Computed values

[GGA-PBEsol] BaInAs [Pnma]: formation energy = -0.82 eV per atom
[optB86b-vdW] AsScY [P4/nmm] (remark: doubtful: it includes the strain energy of another functional's geometry): formation energy = -1.10 eV per atom
[PET-MAD-S 1.6 (machine-learned potential)] AsAuBi [P213]: formation energy = 0.01 eV per atom
[GGA-PBEsol] AgCl6LiMnPb [R3]: formation energy = -1.12 eV per atom
[TPSS] AgCaScSrTe4 [P2/m]: formation energy = -1.22 eV per atom
[HSE] CsKNaP [P-3m1]: formation energy = -0.28 eV per atom
[PET-MAD-S 1.6 (machine-learned potential)] F2RuY2 [I4/mmm]: formation energy = -2.51 eV per atom
[HSE] PtSe6SnTi [P312] (remark: doubtful: it includes the strain energy of another functional's geometry): formation energy = -0.67 eV per atom